- CuAu-I ordered InGaAs2 (P-4m2), Sn on In's site next to a vacancy of Ga, an ordered alloy: DFT (r2SCAN) (remark: Sn_In–v_Ga can rearrange into a lower defect; v_Ga can rearrange into a lower defect) binding energy E_b for Sn_In[+] + Va_Ga[3−] ⇌ (Sn_In–Va_Ga)[2−] (positive means attraction) 0.80 eV
- HfO₂ (hafnia) (Pca2₁, no. 29), Zr_Hf-Oᵢ associate: hybrid DFT (HSE06) binding energy E_b for Zr_Hf[0] + Oᵢ[0] ⇌ (Zr_Hf–Oᵢ)[0] (positive means attraction) 0.03 eV, binding energy E_b for Zr_Hf[0] + Oᵢ[2−] ⇌ (Zr_Hf–Oᵢ)[2−] (positive means attraction) 0.03 eV
- α-aluminum oxide (R3̄c, no. 167), Hᵢ-Oᵢ associate: PBE0 binding energy E_b for Hᵢ[+] + Oᵢ[+] ⇌ (Hᵢ–Oᵢ)[2+] (positive means attraction) -0.15 eV, binding energy E_b for Hᵢ[+] + Oᵢ[0] ⇌ (Hᵢ–Oᵢ)[+] (positive means attraction) 0.38 eV, binding energy E_b for Hᵢ[+] + Oᵢ[2−] ⇌ (Hᵢ–Oᵢ)[−] (positive means attraction) 1.83 eV
- c-boron nitride, Mg_B-Va_B associate: hybrid DFT (HSE06) (remark: Mg_B–v_B(+1) can rearrange into a lower defect; the host may rearrange around Mg_B–v_B(+1); Mg_B–v_B can rearrange into a lower defect) binding energy E_b for Mg_B[0] + Va_B[+] ⇌ (Mg_B–Va_B)[+] (positive means attraction) 1.17 eV